formula & symmetry & theory & result \\
\hline
SmOs2Si2 & I4/mmm & DFT (r2SCAN) & real part of the dielectric function at 633 nm 1.5; imaginary part of the dielectric constant at a wavelength of 633 nm 9.5 \\
Cu2MgO4 & Cmcm & DFT (r2SCAN) & mean atomic spin moment of copper including its induced spin density 1.46 Bohr magnetons \\
monoclinic Ba$_{2}$PtAg & P2$_{1}$/m & DFT (r2SCAN) & ρ × λ (worst axis) 28.5 ×10⁻¹⁶ Ω m² \\
tetragonal BiNiIrO$_{6}$ & P4$_{2}$nm & r2SCAN+U & bulk modulus B$_{0}$ 171 GPa \\
tetragonal LaAu$_{2}$InGe & P4/nmm & DFT (r2SCAN) & 4p-projected electron count per Ge site in the occupied bands 3.1; E$_{F}$-referenced center of mass of the occupied Ge 4p partial DOS -3.31 eV \\
Sr2MnAlTe5 & Cmc21 & r2SCAN+rVV10 & 3d-projected electron count per Mn site in the occupied bands 5.4; E$_{F}$-referenced center of mass of the occupied Mn 3d partial DOS -3.29 eV; 3p-projected electron count per Al site in the occupied bands 1.9; 5s-projected electron count per Te site in the occupied bands 1.8; E$_{F}$-referenced center of mass of the occupied Te 5s partial DOS -10.67 eV; 5p-projected electron count per Te site in the occupied bands 4.9 \\
antiperovskite Yb3SnO & Pm-3m & DFT (r2SCAN) & mean Bader basin volume V$_{Bader}$ of Yb 17.4 Å^3; mean Bader basin volume V$_{Bader}$ of Sn 42.7 Å^3; mean Bader basin volume V$_{Bader}$ of O 12.8 Å^3 \\
orthorhombic KErMo$_{2}$O$_{8}$ & Pbcn & DFT (r2SCAN) & m$_{h}$* along c 2.2 m0; m$_{h}$* along a 2.6 m0 \\